First-principles data

compound; space group; system; expt.; theory; remark; result
WAsI; P-6m2, No. 187; -; -; DFT (r2SCAN); -; density of states within about 0.2 eV of the Fermi level 0.789 states/eV per atom
Cr3Ge; Pm-3n; +1% biaxial strain in the (001) plane; unstrained Cr3Ge (A15, Pm-3n): band gap = 0 eV (a metal, no gap); DFT (PBE); -; calculated band gap 0.0 eV
Co4MgGe; P-6m2, No. 187; -; -; DFT (PBE); -; magnetic moment 0.7 μB per atom
SnPtS4; P2/m, No. 10; biaxial ε∥ = +2%, (100) plane; -; PBE+D3(BJ); -; "energy relative to the unstrained cell 8.318 meV/atom; mean in-plane stress, positive in tension 3.308 GPa"
MoS2; -; two-dimensional structure, ε = +3% along the shortest lattice translation, zero transverse strain; -; DFT (PBE); -; ionization energy 5.8 eV
Na3InF6; Fm-3m; -; -; AM05; doubtful; hole mass (harmonic mean over directions) 2.741 m_e
CoAgZn2; P4/mmm; +1% biaxial strain in the (001) plane, other dimensions held; -; DFT (r2SCAN); -; calculated band gap 0.0 eV
SnO2; P3_221, No. 154; at the lattice parameters of TiO2; unstrained SnO2 (rutile, P42/mnm): highest zone-centre phonon = 782 cm⁻¹ (single crystal, B2g, Raman active); MACE-MPA-0 (machine-learned potential); without LO-TO splitting; highest zone-center phonon 670 cm⁻¹